DFT results

* NiAl (space group Pm-3m), N trapped at a vacancy of Ni, N next to 1 Ni and 4 Al: PBEsol on rescaled r2SCAN geometries (remark: not checked against measurements) ZPE-uncorrected E_bind(N_i–vacancy) with attraction taken as positive 0.95 eV, N–vacancy binding energy (relative to interstitial N, positive for attraction, with r2SCAN ZPE correction) 0.95 eV
* Nb (niobium metal) (space group Im-3m), N bound to a monovacancy, nitrogen with 6 Nb in its first coordination shell: r2SCAN+rVV10 on rescaled r2SCAN geometries (remark: not checked against measurements) ZPE-uncorrected E_bind(N_i–vacancy) with attraction taken as positive 0.31 eV, N–vacancy binding energy (relative to interstitial N, positive for attraction, with r2SCAN ZPE correction) 0.31 eV
* Ni3Si (trinickel silicide) (space group Pm-3m), bound N–vacancy pair, with the vacancy on the Si site,, N with 1 Si and 4 Ni neighbors: PBEsol on rescaled r2SCAN geometries (remark: not checked against measurements) ZPE-uncorrected E_bind(N_i–vacancy) with attraction taken as positive 1.02 eV, N–vacancy binding energy (relative to interstitial N, positive for attraction, with r2SCAN ZPE correction) 1.05 eV
* Cu (copper) (space group Fm-3m), N bound to a monovacancy, nitrogen with 5 Cu in its first coordination shell: r²SCAN (remark: not checked against measurements) ZPE-uncorrected E_bind(N_i–vacancy) with attraction taken as positive 0.36 eV, ZPE-corrected binding energy of interstitial nitrogen to the vacancy (positive for attraction) 0.37 eV